Computed values

LaBiOSe2 (P4/nmm) / r2SCAN+rVV10 / energy above hull 0.0 meV/atom / cohesive energy 4.95 eV/atom / density 6.97 g/cm³ / formation energy with spin-orbit coupling -1.895 eV/atom
SrCaTe2 (R-3m), (10-17) surface, terminated by a half-occupied layer of Sr, with Te beneath / r2SCAN+rVV10 / tensile surface stress averaged over directions 0.2 N/m